{"compound": "amorphous Ga-Zn-O with Ga:Zn = 1:5", "system": "Zn atom (bonded to 4 O; 3.63 Å from the defect) at an O vacancy holding one H (charge -1; as H on metal; the missing O was bonded to 4 Zn; nearest metals Zn at 1.6 Å, Zn at 1.7 Å, Zn at 1.7 Å, Zn at 2.2 Å and Zn at 3.5 Å)", "method": "HSE06 on r2SCAN geometries", "remark": "such values missed their lab check; a learned potential made the glass; metals trap two of the electrons, and in HSE06 such forms are almost never as stable as charge +1", "quadrupole coupling C_Q of ⁶⁷Zn [MHz]": 27.1}
{"compound": "amorphous Ga-Zn oxide (Ga:Zn = 1:2)", "system": "Zn atom (bonded to 4 O; to 5 O without the defect; 2.21 Å from the defect) at an O vacancy (charge 0; the missing O was bonded to 1 Ga and 3 Zn; nearest metals Ga at 1.4 Å, Zn at 1.6 Å, Zn at 2.2 Å, Zn at 2.3 Å and Zn at 3.2 Å)", "method": "HSE06 on r2SCAN geometries", "remark": "such values missed their lab check; a learned potential made the glass", "quadrupole coupling C_Q of ⁶⁷Zn [MHz]": -29.8}
{"compound": "In-Ga-Zn oxide (amorphous, 5:1:3 metal atomic ratio)", "system": "Zn atom (bonded to 4 O; 2.50 Å from the defect) at an O vacancy with one H 2.5 Å away (charge -1; as H on metal; the missing O was bonded to 3 In and 1 Zn; the metals nearest to the vacant site are In at 1.6 Å, In at 1.8 Å, Zn at 2.7 Å, In at 2.7 Å and In at 3.3 Å)", "method": "r²SCAN", "remark": "such values missed their lab check; a learned potential made the glass; metals trap two of the electrons, and in HSE06 such forms are almost never as stable as charge +1", "quadrupole coupling C_Q of ⁶⁷Zn [MHz]": -36.0, "field-gradient asymmetry η": 0.56}
{"compound": "In-Ga-Zn oxide (amorphous, 2:1:3 metal atomic ratio)", "system": "Zn atom (bonded to 4 O; 2.27 Å from the defect) at interstitial H (charge +1; as a hydroxyl; nearest metals Zn at 2.3 Å, Zn at 2.5 Å, Zn at 2.5 Å, Zn at 2.6 Å and Ga at 2.8 Å)", "method": "HSE06 on r2SCAN geometries", "remark": "such values missed their lab check; a learned potential made the glass; the sign means little, as η is near 1", "quadrupole coupling C_Q of ⁶⁷Zn [MHz]": 26.2}